Compound & Case & Functional & Remark & Isotropic hyperfine parameter a for ²⁷Al [MHz] & ²⁷Al dipolar hyperfine coupling b (A_∥ = a_iso + 2b) [MHz] \\
\hline
sapphire (Al2O3) & Hf_Al defect, charge 0, spin 1/2, about C3 symmetry, nucleus: Al with 6 O at 1.85 to 1.99 Å, 5.02 Å from the atom with the most spin, mean of 3 alike & HSE & the isotropic part lacks core polarization & 4.07 & 0.33 \\